Task: estimate the hybrid DFT (HSE06) result for Ca2SnSe2S [Imm2] ((001) biaxial strain, ε = +0.75%).
Answer: calculated band gap 1.79 eV

Task: estimate the hybrid DFT (HSE06) result for Hf2N2S [I4/mmm].
Answer: calculated band gap 2.54 eV

Task: estimate the DD-r²SCANH result for CaN2Cl2 [C2/m] (+2.4% biaxial strain in the (001) plane, other dimensions held).
Answer: calculated band gap 10.00 eV

Task: estimate the hybrid DFT (HSE06) result for SrBrCl [P4/nmm] (periodic 1/1 multilayer).
Answer: calculated band gap 5.42 eV